Calculated properties

With DLPNO-CCSD(T)/CBS//B3LYP-D4 plus ωB97M-V/SMD solvation with no outer waters, we obtain for complex formation in water (C₂H₄O₂ + [MoO₃(C₂H₃O₂)(OH)]²⁻ → [MoO₃(C₂H₃O₂)₂(H₂O)]²⁻) (ligand, in any protonation state: acetate) (remark: not checked against measurements, and ωB97M-V/SMD's mean absolute error on binding constants is 8.1 log units) a log10 equilibrium constant (25 °C) of 2.7. With r2SCAN-D4/SMD//B3LYP-D4 with no outer waters, we obtain for the aqueous equilibrium [RuO2F(OH)(H2O)] + HF ⇌ [RuO2F2(H2O)] + H2O (remark: not checked against measurements, and ωB97M-V/SMD's mean absolute error on binding constants is 8.1 log units) a log10 equilibrium constant (25 °C) of -0.2. Calculations on the aqueous equilibrium [WO3(OH)]⁻ + C2H4O2 + H2O ⇌ [WO2(C2H3O2)(OH)2(H2O)]⁻ (ligand, in any protonation state: acetate) with LC-ωPBE-D3(BJ)/SMD//B3LYP-D4 with no outer waters (remark: not checked against measurements, and ωB97M-V/SMD's mean absolute error on binding constants is 8.1 log units) yield a log10 equilibrium constant (25 °C) of -1.0. With LC-ωPBE-D3(BJ)/SMD//B3LYP-D4 with no outer waters, we obtain for the reaction [Ge(OH)₆]²⁻ + C₂H₂O₄ ⇌ [Ge(C₂O₄)(OH)₄]²⁻ + 2 H₂O in aqueous solution (ligand, in any protonation state: oxalate) (remark: not checked against measurements, and ωB97M-V/SMD's mean absolute error on binding constants is 8.1 log units) a log10 equilibrium constant (25 °C) of 27.3. Calculations on the aqueous equilibrium [Ti(C6H4O2)(OH)2(H2O)2] + C6H6O2 ⇌ [Ti(C6H4O2)2(H2O)2] + 2 H2O (ligand, in any protonation state: catecholate) with LC-ωPBE-D3(BJ)/SMD//B3LYP-D4 with no outer waters (remark: not checked against measurements, and ωB97M-V/SMD's mean absolute error on binding constants is 8.1 log units) yield a log10 equilibrium constant (25 °C) of 2.1. Calculations on the aqueous equilibrium [Hf(OH)4(H2O)2] + C2H5NO2 ⇌ [Hf(C2H4NO2)(OH)3(H2O)2] + H2O (ligand, in any protonation state: acetohydroxamate) with ωB97M-V/SMD//B3LYP-D4 with no outer waters (remark: not checked against measurements, and ωB97M-V/SMD's mean absolute error on binding constants is 8.1 log units) yield a log10 equilibrium constant (25 °C) of 6.1 and a standard Gibbs energy of reaction (Δ_rG°) at 25 °C of -35.0 kJ mol⁻¹. With r2SCAN-D4/SMD//B3LYP-D4 with no outer waters, we obtain for [MoO₃(O₂)]²⁻ + H₂O₂ ⇌ [MoO₂(O₂)₂]²⁻ + H₂O in water (ligand, in any protonation state: peroxide) (remark: not checked against measurements, and ωB97M-V/SMD's mean absolute error on binding constants is 8.1 log units) a log10 equilibrium constant (25 °C) of 5.7. With PBE0-D3(BJ)/SMD//B3LYP-D4 with no outer waters, we obtain for the reaction [VO₂(H₂O)₄]⁺ + H₂O₂ ⇌ [VO(O₂)(H₂O)₄]⁺ + H₂O in aqueous solution (ligand, in any protonation state: peroxide) (remark: not checked against measurements, and ωB97M-V/SMD's mean absolute error on binding constants is 8.1 log units) a log10 equilibrium constant (25 °C) of 6.7. With ωB97M-V/SMD//B3LYP-D4 with 12 explicit outer waters, we obtain for the aqueous-phase ligand substitution step [TiO(H₂O)₅]²⁺ + NH₂OH ⇄ [Ti(NH₂O)(OH)(H₂O)₄]²⁺ + H₂O (ligand, in any protonation state: hydroxylamine) (remark: not checked against measurements, and ωB97M-V/SMD's mean absolute error on binding constants is 1.8 log units) a log10 equilibrium constant (25 °C) of 6.4 and a standard Gibbs energy of reaction (Δ_rG°) at 25 °C of -36.6 kJ mol⁻¹. With ωB97M-V/C-PCM//B3LYP-D4 with no outer waters, we obtain for the conversion of [WO₂(OH)₂(H₂O)₂] to [WO₂(C₆H₅O)(OH)(H₂O)₂] in water with uptake of C₆H₆O and release of H₂O (ligand, in any protonation state: phenolate) (remark: not checked against measurements, and ωB97M-V/SMD's mean absolute error on binding constants is 8.1 log units) a log10 equilibrium constant (25 °C) of -2.3. With ωB97M-V/SMD//B3LYP-D4 with 12 explicit outer waters, we obtain for the aqueous equilibrium [WO4]²⁻ + C2H4O2 + H2O ⇌ [WO2(C2H3O2)(OH)3]²⁻ (ligand, in any protonation state: acetate) (remark: not checked against measurements, and ωB97M-V/SMD's mean absolute error on binding constants is 1.8 log units) a log10 equilibrium constant (25 °C) of -1.4 and a standard Gibbs energy of reaction (Δ_rG°) at 25 °C of 7.9 kJ mol⁻¹. With PBE0-D3(BJ)/SMD//B3LYP-D4 with no outer waters, we obtain for the equilibrium in water between reactants [Sb(HO₂)(OH)₅]⁻ + H₂O₂ and products [Sb(HO₂)₂(OH)₄]⁻ + H₂O (ligand, in any protonation state: peroxide) (remark: not checked against measurements, and ωB97M-V/SMD's mean absolute error on binding constants is 8.1 log units) a log10 equilibrium constant (25 °C) of -0.6. With PBE0-D3(BJ)/SMD//B3LYP-D4 with no outer waters, we obtain for NbO(OH)₃(H₂O)₂ + C₃H₄O₄ = NbO(C₃H₂O₄)(OH)(H₂O)₂ + 2 H₂O (aqueous) (ligand, in any protonation state: malonate) (remark: not checked against measurements, and ωB97M-V/SMD's mean absolute error on binding constants is 8.1 log units) a log10 equilibrium constant (25 °C) of 4.6. Calculations on the reaction [WO(OH)₃(H₂O)₂] + Cl⁻ + H⁺ ⇌ [WOCl(OH)₂(H₂O)₂] + H₂O in aqueous solution with LC-ωPBE-D3(BJ)/SMD//B3LYP-D4 with no outer waters and a literature proton hydration energy (remark: not checked against measurements, and ωB97M-V/SMD's mean absolute error on binding constants is 8.1 log units) yield a log10 equilibrium constant (25 °C) of 11.3. With ωB97M-V/SMD//B3LYP-D4 with no outer waters, we obtain for the conversion of [WOF(OH)₂(H₂O)₂] to [WOF₂(OH)(H₂O)₂] in water with uptake of HF and release of H₂O (remark: not checked against measurements, and ωB97M-V/SMD's mean absolute error on binding constants is 8.1 log units) a log10 equilibrium constant (25 °C) of 5.7 and a standard Gibbs energy of reaction (Δ_rG°) at 25 °C of -32.4 kJ mol⁻¹. With r2SCAN-D4/SMD//B3LYP-D4 with no outer waters, we obtain for the ligand-exchange equilibrium [Zr(OH)₂(H₂O)₆]²⁺ + C₂H₂O₄ ⇌ [Zr(C₂O₄)(H₂O)₆]²⁺ + 2 H₂O in water (ligand, in any protonation state: oxalate) (remark: not checked against measurements, and ωB97M-V/SMD's mean absolute error on binding constants is 8.1 log units) a log10 equilibrium constant (25 °C) of 9.8. Calculations on the ligand-exchange equilibrium [Hf(OH)₂(H₂O)₆]²⁺ + C₂H₄O₂ ⇌ [Hf(C₂H₃O₂)(OH)(H₂O)₄]²⁺ + 3 H₂O in water (ligand, in any protonation state: acetate) with r2SCAN-D4/SMD//B3LYP-D4 with 12 explicit outer waters (remark: not checked against measurements, and ωB97M-V/SMD's mean absolute error on binding constants is 1.8 log units) yield a log10 equilibrium constant (25 °C) of 4.2. With PBE0-D3(BJ)/SMD//B3LYP-D4 with no outer waters, we obtain for the aqueous equilibrium [MoO2(OH)2(H2O)] + C2H5NO2 ⇌ [MoO2(C2H4NO2)(OH)(H2O)] + H2O (ligand, in any protonation state: acetohydroxamate) (remark: not checked against measurements, and ωB97M-V/SMD's mean absolute error on binding constants is 8.1 log units) a log10 equilibrium constant (25 °C) of 6.1. With DLPNO-CCSD(T)/CBS//B3LYP-D4 plus ωB97M-V/SMD solvation with no outer waters, we obtain for the equilibrium in water between reactants [SiO(OH)₃]⁻ + C₂H₂O₄ and products [Si(C₂O₄)(OH)₃]⁻ + H₂O (ligand, in any protonation state: oxalate) (remark: not checked against measurements, and ωB97M-V/SMD's mean absolute error on binding constants is 8.1 log units) a log10 equilibrium constant (25 °C) of 12.5. Calculations on the reaction [Sn(OH)₄(H₂O)₂] + Cl⁻ + H⁺ ⇌ [SnCl(OH)₃(H₂O)₂] + H₂O in aqueous solution with PBE0-D3(BJ)/SMD//B3LYP-D4 with 12 explicit outer waters (remark: not checked against measurements, and ωB97M-V/SMD's mean absolute error on binding constants is 1.8 log units) yield a log10 equilibrium constant (25 °C) of 3.5. Calculations on [HfCl₂(OH)₄]2- + Cl- + H+ = [HfCl₃(OH)₃]2- + H₂O (aqueous) with ωB97M-V/C-PCM//B3LYP-D4 with no outer waters and a literature proton hydration energy (remark: not checked against measurements, and ωB97M-V/SMD's mean absolute error on binding constants is 8.1 log units) yield a log10 equilibrium constant (25 °C) of 7.3. With r2SCAN-D4/SMD//B3LYP-D4 with 12 explicit outer waters, we obtain for complex formation in water (C₂H₅NO₂ + [WO₄]²⁻ → [WO₃(C₂H₄NO₂)(OH)]²⁻) (ligand, in any protonation state: glycinate) (remark: not checked against measurements, and ωB97M-V/SMD's mean absolute error on binding constants is 1.8 log units) a log10 equilibrium constant (25 °C) of -1.4. Calculations on the aqueous equilibrium [Sb(OH)3] + NO3⁻ + H2O + H⁺ ⇌ [Sb(NO3)(OH)2(H2O)2] (ligand, in any protonation state: nitrate) with ωB97M-V/C-PCM//B3LYP-D4 with no outer waters and a literature proton hydration energy (remark: not checked against measurements, and ωB97M-V/SMD's mean absolute error on binding constants is 8.1 log units) yield a log10 equilibrium constant (25 °C) of -4.8. Calculations on the reaction [Ge(OH)₄] + Cl⁻ + H⁺ ⇌ [GeCl(OH)₃] + H₂O in aqueous solution with ωB97M-V/SMD//B3LYP-D4 with 12 explicit outer waters (remark: not checked against measurements, and ωB97M-V/SMD's mean absolute error on binding constants is 1.8 log units) yield a log10 equilibrium constant (25 °C) of -2.9 and a standard Gibbs energy of reaction (Δ_rG°) at 25 °C of 16.5 kJ mol⁻¹. Calculations on the aqueous-phase complexation reaction Ti(OH)₄(H₂O)₂ + H₂NSO₃⁻ + H⁺ ⇌ Ti(H₂NSO₃)(OH)₃(H₂O)₂ + H₂O (ligand, in any protonation state: sulfamate) with LC-ωPBE-D3(BJ)/SMD//B3LYP-D4 with no outer waters and a literature proton hydration energy (remark: not checked against measurements, and ωB97M-V/SMD's mean absolute error on binding constants is 8.1 log units) yield a log10 equilibrium constant (25 °C) of 5.3. Calculations on [GeF₂(OH)₄]²⁻ + HF ⇌ [GeF₃(OH)₃]²⁻ + H₂O in water with ωB97M-V/C-PCM//B3LYP-D4 with no outer waters (remark: not checked against measurements, and ωB97M-V/SMD's mean absolute error on binding constants is 8.1 log units) yield a log10 equilibrium constant (25 °C) of 11.5. Calculations on the aqueous equilibrium [Zr(OH)4(H2O)2] + C2H8O7P2 ⇌ [Zr(C2H5O7P2)(OH)(H2O)4] + H2O (ligand, in any protonation state: 1-hydroxyethane-1,1-diphosphonate) with PBE0-D3(BJ)/SMD//B3LYP-D4 with no outer waters (remark: not checked against measurements, and ωB97M-V/SMD's mean absolute error on binding constants is 8.1 log units) yield a log10 equilibrium constant (25 °C) of 17.3. With ωB97M-V/SMD//B3LYP-D4 with 12 explicit outer waters, we obtain for the aqueous equilibrium [As(OH)3] + H4SiO4 ⇌ [As(H3SiO4)(OH)2] + H2O (ligand, in any protonation state: silicate) (remark: not checked against measurements, and ωB97M-V/SMD's mean absolute error on binding constants is 1.8 log units; a structure keeps a stray imaginary mode) a log10 equilibrium constant (25 °C) of 0.9 and a standard Gibbs energy of reaction (Δ_rG°) at 25 °C of -5.3 kJ mol⁻¹. With ωB97M-V/SMD//B3LYP-D4 with no outer waters, we obtain for the aqueous equilibrium [SiF3(OH)(H2O)] + HF ⇌ [SiF4(H2O)2] (remark: not checked against measurements, and ωB97M-V/SMD's mean absolute error on binding constants is 8.1 log units) a log10 equilibrium constant (25 °C) of 4.9 and a standard Gibbs energy of reaction (Δ_rG°) at 25 °C of -28.2 kJ mol⁻¹. With ωB97M-V/SMD//B3LYP-D4 with 12 explicit outer waters, we obtain for [WO₄]²⁻ + C₆H₈O₇ ⇌ [WO₂(C₆H₅O₇)(OH)]²⁻ + H₂O in water (ligand, in any protonation state: citrate) (remark: not checked against measurements, and ωB97M-V/SMD's mean absolute error on binding constants is 1.8 log units) a log10 equilibrium constant (25 °C) of 9.9 and a standard Gibbs energy of reaction (Δ_rG°) at 25 °C of -56.4 kJ mol⁻¹. Calculations on the aqueous equilibrium [Zr(OH)4(H2O)2] + HCO3⁻ + H⁺ ⇌ [Zr(CO3)(OH)2(H2O)3] + H2O (ligand, in any protonation state: carbonate) with PBE0-D3(BJ)/SMD//B3LYP-D4 with no outer waters and a literature proton hydration energy (remark: not checked against measurements, and ωB97M-V/SMD's mean absolute error on binding constants is 8.1 log units) yield a log10 equilibrium constant (25 °C) of 12.0. With DLPNO-CCSD(T)/CBS//B3LYP-D4 plus ωB97M-V/SMD solvation with no outer waters and a literature proton hydration energy, we obtain for the aqueous-phase complexation reaction Ti(OH)₄(H₂O)₂ + HSO₄⁻ + H⁺ ⇌ TiO(SO₄)(H₂O)₄ + H₂O (ligand, in any protonation state: sulfate) (remark: not checked against measurements, and ωB97M-V/SMD's mean absolute error on binding constants is 8.1 log units) a log10 equilibrium constant (25 °C) of 16.0.